Computed values

amorphous TiO2, over 5 cells of 108 atoms by PBE0-D3(BJ) on r2SCAN+rVV10 geometries (remark: a learned potential made the glass) => calculated median Eg(Γ), incl. tail states 4.96 eV
amorphous SiO₂ containing one OH for every six silicon atoms (simulated as Si₃₆O₇₅H₆), over 5 realizations of a 117-atom cell by PBE0-D3(BJ) on r2SCAN+rVV10 geometries (remark: the glass is a bond-switching model) => calculated median Eg(Γ), incl. tail states 8.20 eV
AlN (amorphous), over 5 realizations of a 108-atom cell by PBE0-D3(BJ) on r2SCAN+rVV10 geometries (remark: a learned potential made the glass) => calculated median Eg(Γ), incl. tail states 4.21 eV
hydrogenated amorphous silicon carbonitride (SiCN:H) with 39% H (modelled as Si36N22C28H54), over 5 cells of 140 atoms by PBE0-D3(BJ) on r2SCAN+rVV10 geometries (remark: the glass is a bond-switching model) => calculated median Eg(Γ), incl. tail states 5.46 eV